First-principles data

Within r2SCAN+D3(BJ), a neutral missing P atom (v_P) (site 3 of 8) in ordered In0.375Al0.625P (space group R3m, no. 160) (supercell size: 48 atoms) (remark: doubtful) is found to have a net magnetic moment of the simulation cell (spin only) of 1 μB.
Within r²SCAN, Ti substituting for Cr (site 2 of 3) in Cr2Se3 (space group P-31c) (1 in 16) is found to have an a-axis lattice constant of 6.343 angstrom, a c-axis lattice parameter of 11.81 angstrom, an average of the 6 shortest interatomic distances from the doping site of 2.574 angstrom and a change in average atomic volume of 0.436 %.